one Sb adatom on unpassivated Si(100) with buckled Si–Si dimers in a p(2×2) arrangement by HSE06//r2SCAN+rVV10 (remark: the same calculation in r2SCAN+rVV10 missed its lab check on barriers; the adatom is metastable, as it's lower once it enters or rearranges the surface; probably depends on the cell's size) => hopping diffusion barrier along the second easiest direction 1.311 eV
isolated Ag atom on the clean (10$\bar{1}$0) surface of wurtzite-phase ZnO by r2SCAN+rVV10 (remark: this method missed its lab check on barriers) => hopping diffusion barrier along the second easiest direction 0.384 eV
a single Nb adatom on bare NiSi(010), in the setting Pnma, whose b is the shortest axis by r2SCAN+rVV10 (remark: this method missed its lab check on barriers; the adatom is only metastable, as it can enter the surface; probably depends on the cell's size; the thin slab distorts; the surface is metastable, as it has a lower form) => hopping diffusion barrier along the second easiest direction 2.543 eV
individual B atom on the (211) surface of Mo by DFT-PBEsol (remark: the same calculation in r2SCAN+rVV10 missed its lab check on barriers; the saddle lies beneath the surface) => hopping diffusion barrier along the second easiest direction 1.883 eV